At the DFT-LDA level, the (010) Pb<sub>2</sub>CdSeTe<sub>2</sub> surface (Imm2) (12.4 Å thin film) shows an E<sub>vac</sub> − E<sub>CBM</sub> of 4.53 eV.
At the r2SCAN+D3(BJ) level, the (11-20) RbLaSe<sub>2</sub> surface (R-3m) (4.4 Å thin film) shows an E<sub>vac</sub> − E<sub>CBM</sub> of 1.81 eV.
According to GAM, a free-standing 2D crystal of TiSnS<sub>3</sub>Se (remark: doubtful) has an E<sub>vac</sub> − E<sub>CBM</sub> of 5.49 eV.
According to GGA-PBEsol, a (010) film of Rb2AgNbS4 (about 14 Å thick, with Te for the outermost S) has an E<sub>vac</sub> − E<sub>CBM</sub> of 3.56 eV.
At the r2SCAN+D4 level, the (100) surface of Cu2SiSe3 (Cmc21) (11.5 Å film) shows an E<sub>vac</sub> − E<sub>CBM</sub> of 3.58 eV.
According to HSE06+SOC, a neutral Si<sub>Bi</sub> center in a sheet of SiBiTe<sub>3</sub> (calculated in a cell of 30 atoms) has an E<sub>vac</sub> − E<sub>CBM</sub> of 5.01 eV.
According to HSE06 hybrid DFT, the (001) KTlCl<sub>4</sub> surface (I4<sub>1</sub>/a) (11.3 Å thin film) has an E<sub>vac</sub> − E<sub>CBM</sub> of 4.61 eV.
According to HSE06 hybrid DFT, the (11-20) SrHOCl surface (P6<sub>3</sub>mc) (8.2 Å thin film) has an E<sub>vac</sub> − E<sub>CBM</sub> of 1.31 eV.
At the r2SCAN meta-GGA level, the (010) RbGeF<sub>2</sub>Cl surface (P2<sub>1</sub>/m) (15.0 Å thin film) shows an E<sub>vac</sub> − E<sub>CBM</sub> of 2.16 eV.
At the r2SCAN meta-GGA level, the (11-20) CaSnTeO<sub>6</sub> surface (P312) (7.9 Å thin film) shows an E<sub>vac</sub> − E<sub>CBM</sub> of 5.28 eV.
According to r2SCAN meta-GGA, the (010) Sc<sub>2</sub>GaAlN<sub>4</sub> surface (C2/m) (4.6 Å thin film) has an E<sub>vac</sub> − E<sub>CBM</sub> of 3.03 eV.
At the HSE06 hybrid DFT level, the (010) Mg<sub>2</sub>Zn<sub>2</sub>S<sub>3</sub>Te surface (Cm) (10.0 Å thin film) shows an E<sub>vac</sub> − E<sub>CBM</sub> of 3.04 eV.